Calculated properties

PET-OMAD-S (machine-learned potential) predicts that Ta4WC5 (I4/m) (+4.5% uniaxial strain along [001], other dimensions held) has an elastic strain energy of 37.17 meV atom⁻¹ and a longitudinal stress in uniaxial tension (+) or compression (−) of 22.58 GPa. DFT (LDA) gives Mg2TiSn3O10 (Cm) (+0.75% biaxial strain parallel to (001)) an elastic strain energy of 1.244 meV atom⁻¹ and an average of the two in-plane principal stresses (tension taken as positive) of 2.426 GPa.